First-principles data

| crystal | symmetry | theory | result |
|---|---|---|---|
| Hg3TeSe2 | Cc | r2SCAN+rVV10 | Hg 5d electron count per atom (filled states) 10; DOS-weighted average of E − E_F over occupied Hg 5d states -6.85 eV; Te 5s electron count per atom (filled states) 1.9; DOS-weighted average of E − E_F over occupied Te 5s states -11.25 eV; Te 5p electron count per atom (filled states) 4.8; DOS-weighted average of E − E_F over occupied Te 5p states -2.35 eV |
| orthorhombic Bi2MgSrRb2 | Pmc2_1 | r2SCAN+rVV10 | Rb 4p electron count per atom (filled states) 6.0; centre of gravity of the occupied Rb 4p states with respect to the top of the valence band -12.55 eV; Bi 6s electron count per atom (filled states) 1.8; centre of gravity of the occupied Bi 6s states with respect to the top of the valence band -9.86 eV; Bi 6p electron count per atom (filled states) 4.8; centre of gravity of the occupied Bi 6p states with respect to the top of the valence band -1.27 eV |